Computed values

| compound | system | functional | remark | isotropic ¹⁷O hyperfine coupling [MHz] | principal ¹⁷O hyperfine value (smallest in size) [MHz] | principal ¹⁷O hyperfine value (middle in size) [MHz] | principal ¹⁷O hyperfine value (largest in size) [MHz] |
|---|---|---|---|---|---|---|---|
| amorphous Ga-Zn oxide (Ga:Zn = 1:5) | O atom (neighbours Ga at 1.85 Å (which has 3 O), Ga at 1.88 Å (4 O), Zn at 1.93 Å (4 O); 3.45 Å from the defect) at an O vacancy (charge +1; the missing O was bonded to 1 Ga and 2 Zn; nearest metals Ga at 1.8 Å, Zn at 2.0 Å, Zn at 2.7 Å, Zn at 2.8 Å and Zn at 2.8 Å) | DFT-r2SCAN | not checked against measurements; a learned potential made the glass; this form is never the stable one in HSE06 | -39.9 | -30.5 | -30.6 | -58.8 |
| In-Ga-Zn oxide (amorphous, 1:3:6 metal atomic ratio) | O atom (neighbours Ga at 1.87 Å (which has 3 O), Zn at 1.89 Å (3 O), Zn at 1.91 Å (4 O); 2.96 Å from the defect) at an O vacancy (charge +1; the missing O was bonded to 1 Ga and 3 Zn; nearest metals Zn at 1.8 Å, Ga at 1.8 Å, Zn at 2.4 Å, Zn at 2.7 Å and Zn at 3.3 Å) | LAK on r2SCAN geometries | not checked against measurements; a learned potential made the glass; this form is never the stable one in HSE06 | -52.3 | -43.5 | -43.6 | -70.0 |
| In-Ga-Zn oxide (amorphous, 2:1:3 metal atomic ratio) | O atom (neighbours In at 2.05 Å (which has 3 O), In at 2.14 Å (5 O), In at 2.18 Å (6 O); 3.24 Å from the defect) at an O vacancy (charge +1; the missing O was bonded to 2 In and 2 Zn; nearest metals In at 1.9 Å, Zn at 2.1 Å, In at 2.4 Å, Zn at 2.5 Å and Zn at 3.5 Å) | LAK on r2SCAN geometries | not checked against measurements; a learned potential made the glass; this form is never the stable one in HSE06 | -39.4 | -28.8 | -28.9 | -60.5 |
| Ga-Zn-O in the amorphous phase (Ga:Zn at. ratio 2:1) | O atom (neighbours Ga at 1.88 Å (which has 4 O), Ga at 1.93 Å (3 O), Zn at 2.10 Å (5 O), Zn at 2.19 Å (4 O); 2.89 Å from the defect) at an O vacancy holding one H (charge 0; as H on metal; the missing O was bonded to 2 Ga and 1 Zn; nearest metals Ga at 1.7 Å, Ga at 2.1 Å, Zn at 2.2 Å, Ga at 3.1 Å and Ga at 3.3 Å) | DFT-r2SCAN | not checked against measurements; a learned potential made the glass; it may ionize in a larger cell; this form is never the stable one in HSE06 | -83.0 | -72.0 | -72.0 | -105 |